r2SCAN-D4//ωB97X-D3(BJ) predicts that the gas-phase dissociative ionization e⁻ + SiF3(OSiMe3) → SiF2(OSiMe3) + F⁺ + 2 e⁻ (remark: not checked against measurements) has a thermodynamic energy threshold E$_{thr}$ at 0 K of 24.42 eV.

B2GP-PLYP-D3(BJ)//ωB97X-D3(BJ) predicts that the gas-phase dissociative ionization e⁻ + SnMe2(OMe) → SnMe(OMe) + CH3⁺ + 2 e⁻ (remark: not checked against measurements) has a thermodynamic energy threshold E$_{thr}$ at 0 K of 10.91 eV.

CCSD(T)//ωB97X-D3(BJ) predicts that the gas-phase dissociative electron attachment e⁻ + Sb(NMe2) → Sb + NMe2⁻ (remark: not checked against measurements; a ground state's spin is unsure) has a thermodynamic energy threshold E$_{thr}$ at 0 K of 1.29 eV.

ωB97M-V//ωB97X-D3(BJ) gives the TiClBr⁻ + Br dissociation channel of electron attachment to an isolated TiClBr$_2$ molecule (remark: not checked against measurements; unsure, as CCSD(T) disagrees; a ground state's spin is unsure) a thermodynamic energy threshold E$_{thr}$ at 0 K of 2.27 eV.

CCSD(T)//ωB97X-D3(BJ) gives the gas-phase electron–TaHF$_2$ collision process yielding the TaF$_2$⁺ fragment ion, a neutral H atom and 2 free electrons (remark: not checked against measurements; a ground state's spin is unsure) a thermodynamic energy threshold E$_{thr}$ at 0 K of 11.24 eV.

r2SCAN-D4//ωB97X-D3(BJ) gives the gas-phase dissociative electron attachment e⁻ + TaCl4(OEt) → TaCl4⁻ + OEt (remark: not checked against measurements; a ground state's spin is unsure; a structure keeps a stray imaginary mode) a thermodynamic energy threshold E$_{thr}$ at 0 K of 2.33 eV.

PBE0-D3(BJ)//ωB97X-D3(BJ) gives the gas-phase dissociative ionization e⁻ + Co(CO)(NO)(NCMe) → Co(CO)(NCMe) + NO⁺ + 2 e⁻ (NCMe: acetonitrile) (remark: not checked against measurements; the double hybrid and the other functionals disagree) a thermodynamic energy threshold E$_{thr}$ at 0 K of 11.27 eV.

PBE0-D3(BJ)//ωB97X-D3(BJ) gives the ionizing collision of an electron with a free MoCl$_2$(NH$_2$) molecule producing MoCl(NH$_2$) + Cl⁺ + 2e (remark: not checked against measurements) a thermodynamic energy threshold E$_{thr}$ at 0 K of 17.17 eV.

CCSD(T)//ωB97X-D3(BJ) gives the gas-phase DEA pathway from CuF(OH) to the fragment anion OH⁻ and its neutral counterpart CuF (remark: not checked against measurements) a thermodynamic energy threshold E$_{thr}$ at 0 K of 1.02 eV.

CCSD(T)//ωB97X-D3(BJ) gives the TeO⁻ + Cl dissociation channel of electron attachment to an isolated TeOCl molecule (remark: not checked against measurements) a thermodynamic energy threshold E$_{thr}$ at 0 K of 0.82 eV.

r2SCAN-D4//ωB97X-D3(BJ) gives the gas-phase ion-pair formation e⁻ + RuMeF2 → RuF2⁻ + CH3⁺ + e⁻ (remark: not checked against measurements) a thermodynamic energy threshold E$_{thr}$ at 0 K of 10.33 eV.

ωB97M-V//ωB97X-D3(BJ) gives the gas-phase ion-pair formation e⁻ + Sb(SiMe3)3 → Sb(SiMe3)2⁻ + SiMe3⁺ + e⁻ (remark: not checked against measurements) a thermodynamic energy threshold E$_{thr}$ at 0 K of 7.12 eV.

B2GP-PLYP-D3(BJ)//ωB97X-D3(BJ) predicts that the gas-phase dissociative electron attachment e⁻ + GeCpMe3 → GeMe3 + Cp⁻ (remark: not checked against measurements) has a thermodynamic energy threshold E$_{thr}$ at 0 K of 1.04 eV.

ωB97M-V//ωB97X-D3(BJ) predicts that the gas-phase dissociative ionization e⁻ + NbO(OMe)3 → Nb(OMe)3 + O⁺ + 2 e⁻ (remark: not checked against measurements) has a thermodynamic energy threshold E$_{thr}$ at 0 K of 21.29 eV.

r2SCAN-D4//ωB97X-D3(BJ) gives the gas-phase dissociative ionization e⁻ + GaH2Cl → GaH2⁺ + Cl + 2 e⁻ (remark: not checked against measurements) a thermodynamic energy threshold E$_{thr}$ at 0 K of 11.70 eV.

ωB97M-V//ωB97X-D3(BJ) gives the gas-phase DEA channel ReO(NH$_2$) + e⁻ → ReO⁻ + NH$_2$ (remark: not checked against measurements) a thermodynamic energy threshold E$_{thr}$ at 0 K of 2.60 eV.

B2GP-PLYP-D3(BJ)//ωB97X-D3(BJ) gives the ionizing collision of an electron with a free MnO$_2$Cl molecule producing MnO$_2$ + Cl⁺ + 2e (remark: not checked against measurements; a ground state's spin is unsure; spin-contaminated) a thermodynamic energy threshold E$_{thr}$ at 0 K of 16.53 eV.

PBE0-D3(BJ)//ωB97X-D3(BJ) predicts that the gas-phase dissociative electron attachment e⁻ + MoF2Cl2 → MoF2Cl + Cl⁻ (remark: not checked against measurements) has a thermodynamic energy threshold E$_{thr}$ at 0 K of -0.16 eV.

ωB97M-V//ωB97X-D3(BJ) predicts that e + MoF → Mo+ + F- + e (ion-pair production, gas phase) (remark: not checked against measurements) has a thermodynamic energy threshold E$_{thr}$ at 0 K of 8.44 eV.

r2SCAN-D4//ωB97X-D3(BJ) gives the gas-phase dissociative ionization e⁻ + Mo(C4H6)(CO)2 → Mo(CO)2 + 1,3-C4H6⁺ + 2 e⁻ (ligand: butadiene) (remark: not checked against measurements; a ground state's spin is unsure) a thermodynamic energy threshold E$_{thr}$ at 0 K of 11.62 eV.

B2GP-PLYP-D3(BJ)//ωB97X-D3(BJ) predicts that the gas-phase ion-pair dissociation e⁻ + HCOOH → HOCH⁺ + O⁻ + e⁻ (parent molecule: formic acid) (remark: not checked against measurements) has a thermodynamic energy threshold E$_{thr}$ at 0 K of 14.88 eV.

CCSD(T)//ωB97X-D3(BJ) gives the reaction ScF$_3$(g) + e⁻ → ScF$_2$(g) + F⁻(g) (remark: not checked against measurements) a thermodynamic energy threshold E$_{thr}$ at 0 K of 3.58 eV.

CCSD(T)//ωB97X-D3(BJ) gives the gas-phase ion-pair dissociation e⁻ + SbOF → SbF⁺ + O⁻ + e⁻ (remark: not checked against measurements) a thermodynamic energy threshold E$_{thr}$ at 0 K of 11.99 eV.

ωB97M-V//ωB97X-D3(BJ) gives the gas-phase reaction e + Ga(OH) → OH⁺ + Ga + 2e (remark: not checked against measurements) a thermodynamic energy threshold E$_{thr}$ at 0 K of 17.63 eV.